L11 NiCu (space group R-3m), -2.4% uniaxial strain along [1-100], other dimensions held by LDA (remark: doubtful) => uniaxial tensile stress (negative in compression) -10.30 GPa
Zr6FeTe2 (space group P-62m, #189), -1.5% uniaxial strain along [1-100] by PBEsol (remark: doubtful) => uniaxial tensile stress (negative in compression) -2.402 GPa